| Formula | Case | Method | Remark | Infrared intensity per cell for polarization perpendicular to the surface [km/mol] |
|---|---|---|---|---|
| OH-terminated α-cristobalite SiO2(101) with 4.9 single Si-OH groups per nm² | band of the torsion of OH bonded to Si (one mode per cell) at the reacting site before the step O-MoCl4* + SiH4 → O-MoHCl3* + SiH3Cl (earlier: MoCl5 binds at O-H and loses Cl as HCl), 1.6 nm² per periodic cell | r²SCAN+rVV10 | not checked against measurements | 5.5 |
| Si(100)-(2×1) with coadsorbed NH2 and H (one pair per dimer, all NH2 along one edge of the dimer row) | band of the Si-N stretch of NH2 bonded to Si (3 modes per cell) at the reacting site before the step N-H* + SiMe3(NMe2) → N-SiMe3* + HNMe2, 1.2 nm² per periodic cell | DFT (PBEsol) | not checked against measurements | 30 |